compound & symmetry & theory & heat of formation [eV per atom] \\
\hline
K2HoYSe4 & P2/m & r2SCAN+rVV10 & -2.1 \\